Crystal; Symmetry; System; Functional; Result
Fr2AsOF5; No. 107; pressure: 4.5 GPa; B3LYP; computed band gap 5.3 eV
Mg2Al2CdS6; C2/m; -; r2SCAN; energy of formation -1.3 eV/atom
SrEu4Ag5; P4/mmm; -; r2SCAN; volume 28 Å³/atom
LaPtAu2; No. 15; ε_[100] = +2.4%, uniaxial; MACE-MPA-0 (machine-learned potential); volume 22 Å³/atom